{"formula": "MgZrAs2", "sg": "R-3m", "case": "(10-14) surface", "xc": "DFT-r2SCAN", "work function [eV]": 4.52}
{"formula": "Ni5AlGe", "sg": "P4/mmm", "case": "(112) surface", "xc": "DFT-r2SCAN", "work function [eV]": 4.88}
{"formula": "Al2Pt3Pd2", "sg": "Ibam, orthorhombic", "case": "(101) face", "xc": "DFT-r2SCAN", "work function [eV]": 4.91}
{"formula": "Ag2GaO3", "sg": "P63/mcm", "case": "(11-20) surface", "xc": "DFT-r2SCAN", "work function [eV]": 5.73}
{"formula": "W8Hf3Na3N16", "sg": "P-3m1, trigonal", "case": "(0001) face", "xc": "r²SCAN+rVV10", "work function [eV]": 2.06}
{"formula": "Hf2TiSi2", "sg": "P4/mbm", "case": "(100) surface", "xc": "DFT-r2SCAN", "work function [eV]": 3.77}
{"formula": "Cu2Sc6O", "sg": "P21/c, monoclinic", "case": "(10-1) face", "xc": "r²SCAN+rVV10", "work function [eV]": 2.81}
{"formula": "IrV7", "sg": "I4/mmm, tetragonal", "case": "(105) face", "xc": "DFT-r2SCAN", "work function [eV]": 4.00}
{"formula": "Ta17C9N10", "sg": "C2/m, monoclinic", "case": "(20-5) face", "xc": "DFT-r2SCAN", "work function [eV]": 3.44}
{"formula": "GaNiSb", "sg": "R-3m, rhombohedral", "case": "(0001) face, spin-unpolarized", "xc": "DFT-r2SCAN", "work function [eV]": 4.56}
{"formula": "Ni5As5Te3", "sg": "C2/m, monoclinic", "case": "(001) face, spin-unpolarized", "xc": "DFT-r2SCAN", "work function [eV]": 4.59}
{"formula": "Cu3Pt6H", "sg": "Pmmn, orthorhombic", "case": "(021) face", "xc": "DFT-r2SCAN", "work function [eV]": 5.35}
{"formula": "IrAs2", "sg": "P2/c, monoclinic", "case": "(011) face", "xc": "DFT-r2SCAN", "work function [eV]": 5.04}
{"formula": "CrZrSi", "sg": "P4/nmm, tetragonal", "case": "(001) face", "xc": "DFT-r2SCAN", "work function [eV]": 2.99}
{"formula": "MnCd2CuS4", "sg": "I-42m, tetragonal", "case": "(102) face", "xc": "DFT-r2SCAN", "work function [eV]": 5.65}
{"formula": "L21 AlTiRu2", "case": "(210) face", "xc": "DFT-r2SCAN", "work function [eV]": 4.13}
{"formula": "Ag3HgAl2", "sg": "P-6m2", "case": "(0001) surface", "xc": "DFT-r2SCAN", "work function [eV]": 4.30}
{"formula": "Ti2LuN2", "sg": "Immm, orthorhombic", "case": "(011) face", "xc": "DFT-r2SCAN", "work function [eV]": 3.69}
{"formula": "RhReHf2", "sg": "Fm-3m, cubic", "case": "(111) face", "xc": "DFT-r2SCAN", "work function [eV]": 3.74}
{"formula": "Ca2CuSi3", "sg": "P6/mmm", "case": "(20-21) surface", "xc": "DFT-r2SCAN", "work function [eV]": 3.72}
{"formula": "Rh2AcSi2", "sg": "P21/c, monoclinic", "case": "(110) face", "xc": "DFT-r2SCAN", "work function [eV]": 2.96}
{"formula": "Ta3B4", "sg": "Immm", "case": "(001) surface", "xc": "DFT-r2SCAN", "work function [eV]": 4.14}
{"formula": "ZrYN2", "sg": "R-3m, rhombohedral", "case": "(10-14) face", "xc": "DFT-r2SCAN", "work function [eV]": 1.72}
{"formula": "Mn2NbGa", "sg": "Cmcm", "case": "(001) surface", "xc": "DFT-r2SCAN", "work function [eV]": 4.51}